Computed values

Within r2SCAN+rVV10, the etch step (*Si)SiF3 + *Si-F → *Si-*Si + SiF4(g) (SiF4 leaving, with a neighbour's F; once the site has reacted with 2 F2) on Si(110), with one F on each top Si atom (1.25 nm² cell) (remark: the saddle covers only a later part of the step; so low a frequency is only rough) is found to have a transition-state imaginary frequency ν‡ (lower limit) of 66 1/cm.
The etch step (*Ge)2(*GeH)Si(OH) + HCl(g) → (*Ge)2(*GeH)SiCl + H2O(g) (HCl replacing OH) on Si$_{0.5}$Ge$_{0.5}$(100) surface with OH on the Si atom and H on the Ge atom of every dimer, on alternating sides of the dimer row (at the Si that starts bonded to O at 1.66, Ge at 2.39, Ge at 2.39 and Ge at 2.46 Å, whose 1.66 Å bond breaks, 1.22 nm² cell) was studied in r2SCAN+rVV10 (remark: one random arrangement of the alloy; so low a frequency is only rough), where its transition-state imaginary frequency ν‡ (lower limit) equals 105 1/cm.
Within r2SCAN+rVV10, the etch step (*O)3Si(SH) + H2O(g) → (*O)3Si(OH) + H2S(g) (H2O replacing SH) on α-cristobalite SiO$_2$(101) at a single-silanol coverage of 4.9 groups/nm² (1.63 nm² cell) (remark: so low a frequency is only rough) is found to have a transition-state imaginary frequency ν‡ (lower limit) of 189 1/cm.
The etch step (*Ge)(*GeH)2GeH + H2O(g) + H2O(g) → (*Ge)(*GeH)GeH(OH) + *GeH2 + H2O(g) (H2O breaking the Ge-Ge chain bond, with a second H2O as the proton's relay) on Ge(110), with one H on each top Ge atom (1.36 nm² cell) was studied in r2SCAN+rVV10, where its transition-state imaginary frequency ν‡ (lower limit) equals 544 1/cm.